First-principles data

Within HSE06, SbAlO3 [No. 160] is found to have an onset of strong absorption (10 per μm) of 4.486 eV, a reflectance at 589 nm of 12.67 %, a refractive index at 589 nm of 2.106, an extinction coefficient at 589 nm of 0.000, a refractive index at 193 nm of 2.530 and an extinction coefficient at 193 nm of 0.591.
H4NiO2I2 [Pmna] (at 2.5 GPa) was studied in revM06, where its onset of strong absorption (10 per μm) equals 5.564 eV, its reflectance at 589 nm equals 9.472 %, its refractive index at 589 nm equals 1.889, its extinction coefficient at 589 nm equals 0.000 and its extinction coefficient at 193 nm equals 0.760.